{"formula": "β-Ge3N4", "sg": "P63/m", "xc": "TPSS", "remark": "doubtful: it includes the strain energy of another functional's geometry", "energy relative to the I-43d structure [meV/atom]": -46.89}
{"formula": "beta-Si3N4", "sg": "#176", "case": "starting from the P63 structure", "xc": "PET-OMAD-S (machine-learned potential)", "energy relative to the I-43d structure [meV/atom]": -80.62}